Task: estimate the DFT (LDA) result for the (11-20) surface of NaGeP [P63mc] (5.4 Å film).
Answer: ionization potential 3.99 eV

Task: estimate the DFT-r2SCAN result for the neutral point defect Rb_i in RbCrSe2 (rubidium chromium selenide) [#166] (calculated in a cell of 28 atoms).
Answer: largest shift of a host atom 0.675 Å

Q: What does DFT-PBEsol give for the (100) surface plane of intermetallic Zr5Cu2Al [#139] (film thickness 10.7 Å)?
A: The computed band gap is 0.00 eV.

Q: What does SCAN+rVV10 give for KNaC2 (potassium sodium carbide) [#62]?
A: The hole mass (harmonic mean over directions) is 1.987 m_e.

Task: estimate the DFT-PBEsol result for intermetallic Sr2NiCu [#194].
Answer: density of states within about 0.2 eV of the Fermi level 0.753 states/eV per atom, shear modulus (Hill average) 11.03 GPa, Young's modulus (Hill average) 29.04 GPa, elastic constant C11 63.43 GPa, elastic constant C12 26.04 GPa and elastic constant C13 10.93 GPa

Q: What does DFT-r2SCAN give for a neutral Ge vacancy in Ti3Nb2Ge3 [P63/mcm] (32-atom cell)?
A: The density of states within about 0.4 eV of the Fermi level is 0.715 states/eV per atom.

Task: estimate the DFT-HSE06 result for intermetallic Ti10TaNb [#12].
Answer: volume 17.4 Å³ per atom

Task: estimate the r²SCAN+rVV10 result for Sc2In2GaN5 (scandium indium gallium nitride) [#71].
Answer: energy of formation -0.90 eV per atom

Task: estimate the r²SCAN+SOC result for TiAl3-type InPd3 [#139].
Answer: density of states within about 0.4 eV of the Fermi level 0.485 states/eV per atom

Task: estimate the DFT-HSE06 result for the (110) surface plane of intermetallic Ta4Mn [#87] (film thickness 10.2 Å) (remark: doubtful: it includes the strain energy of another functional's geometry).
Answer: surface energy 2.94 J/m²

Task: estimate the DFT-HSE06 result for the (100) surface plane of intermetallic Nb5Ni [#65] (film thickness 9.1 Å).
Answer: computed band gap 0.00 eV

Task: estimate the DFT-PBEsol result for a (110)-oriented slab of intermetallic TiNb (thickness of about 10 Å, with substitution of the outermost Nb by Al).
Answer: work function 4.12 eV

Task: estimate the DFT-PBEsol result for the point defect Sn_Al in Cu2ZnAlSe4 (copper zinc aluminum selenide) [#121] (substituted fraction x = 1/4).
Answer: substitution energy 0.95 eV

Q: What does OFR2 give for the neutral point defect V_La in BaLaAl2Ge2 (barium lanthanum aluminum germanide) [#164] (54 atoms per supercell, pure elements as reference) (remark: doubtful: it includes the strain energy of another functional's geometry)?
A: The defect formation energy is 3.60 eV.

Q: What does HSE06+D3(BJ) give for the point defect Ru_Ga (site 2 of 2) in γ-GaSe (substituted fraction x = 1/14) (remark: doubtful: it includes the strain energy of another functional's geometry)?
A: The substitution energy is 2.76 eV.

Q: What does DFT (LDA) give for a neutral Ni vacancy in NiAu4Cu3 [Pmmm] (32-atom cell, from the pure elements) (remark: doubtful: it includes the strain energy of another functional's geometry)?
A: The defect formation energy is 0.76 eV.

Q: What does vdW-DF3-opt2 give for Hf4TiN5 (hafnium titanium nitride) [#87]?
A: The density of states within about 0.2 eV of the Fermi level is 0.371 states/eV per atom.

Task: estimate the optB88-vdW result for CaI2 [R-3m].
Answer: computed widest gap near the Fermi level 3.413 eV and computed gap between filled and empty levels 3.413 eV
As measured, CaI2 (P-3m1) has a band gap of 6.0 eV.

Task: estimate the DFT-PBEsol result for intermetallic BaCuZnAl [#160].
Answer: density of states within about 0.4 eV of the Fermi level 0.562 states/eV per atom

Task: estimate the HSE03 result for MoTaS2Te2 [#6].
Answer: density of states within about 0.4 eV of the Fermi level 0.461 states/eV per atom

Task: estimate the HISS+SOC result for the (010) surface of CsNa2H2F [Immm] (11.5 Å film).
Answer: electron affinity 0.60 eV

Q: What does MACE-MPA-0 (machine-learned potential) give for intermetallic Sr2AgPdNi8 [#187]?
A: The shear modulus (Hill average) is 43.60 GPa, the Young's modulus (Hill average) is 113.6 GPa, the elastic constant C11 is 134.2 GPa, the elastic constant C12 is 60.21 GPa, the elastic constant C13 is 75.99 GPa and the elastic constant C33 is 192.4 GPa.

Q: What does DFT (LDA) give for the (100) surface plane of Al3PAs2 [#5] (film thickness 11.9 Å)?
A: The ionization potential is 5.60 eV.

Task: estimate the rev-vdW-DF2 result for a 2D form of HgSe (mercury selenide) [#62] (2L).
Answer: computed band gap 0.68 eV
Experiment gives bulk HgSe (F-43m) a band gap of 0.0 eV (zero-gap material).